NaNiInF6 [#149] | r²SCAN+U, quasi-harmonic to first order | mean linear thermal expansivity α (r2SCAN+U, T = 300 K) 21.3 ppm/K | r2SCAN+U Grüneisen parameter γ at 300 K 0.87 | product of volumetric thermal expansion coefficient and isothermal bulk modulus at 300 K (r2SCAN+U) 2.27 MPa/K | thermal expansion coefficient along the a axis at 300 K (r2SCAN+U) 7.6 ppm/K | lattice thermal expansion coefficient (1/b)(db/dT) at 300 K from r2SCAN with a Hubbard U correction 7.6 ppm/K | c-axis thermal expansion coefficient at 300 K (r2SCAN+U) 48.7 ppm/K